First-principles data

the gas-phase dissociative electron attachment e⁻ + CoH2Cl → CoHCl⁻ + H by r2SCAN-D4//ωB97X-D3(BJ) (remark: not checked against measurements; a ground state's spin is unsure; a species has a lower, rearranged form) => thermochemical threshold at 0 K -1.06 eV